Computed values

compound, system, method, remark, quadrupole coupling C_Q of ¹⁷O [MHz]
InGaZnO4 with an amorphous structure, "O atom (bonded to 1 In, 1 Ga and 1 Zn at 1.87 to 2.10 Å), quenched sample no. 4, free of defects", r²SCAN with semicore states, such values missed their lab check; a learned potential made the glass, 4.39